First-principles data

YPt2Sn, (10-10) film, thickness ≈ 12 Å, Ni substituted for the outermost Pt by GGA-PBEsol -> density of states within about 0.2 eV of the Fermi energy 0.537 states/eV per atom
Cd2OSe (Cmc21) by GGA-PBEsol -> density of states within about 0.2 eV of the Fermi energy 0.065 states/eV per atom
Na2TcI6 (R-3) by vdW-DF3-opt1 -> density of states within about 0.2 eV of the Fermi energy 1.155 states/eV per atom
(10-10) rhombohedral Ba2Pt6GeAs surface (R-3m), 7.7 Å slab by r2SCAN+SOC -> density of states within about 0.2 eV of the Fermi energy 0.359 states/eV per atom
La2Pt3PdSn2 (P3m1), (11-20) surface, 4.6 Å film by HSE -> density of states within about 0.2 eV of the Fermi energy 0.501 states/eV per atom
tetragonal Sc5Sb4S (I4/mmm) by SOGGA -> density of states within about 0.2 eV of the Fermi energy 0.287 states/eV per atom
Au4AgSn, (010) film, ~13 Å thick, indexed on the ordered crystal's axes, outermost Au replaced by Pd by GGA-PBEsol -> density of states within about 0.2 eV of the Fermi energy 0.366 states/eV per atom
(100) tetragonal Pd5Au2Te surface (I4/mmm), 8.1 Å slab by GGA-PBEsol -> density of states within about 0.2 eV of the Fermi energy 0.628 states/eV per atom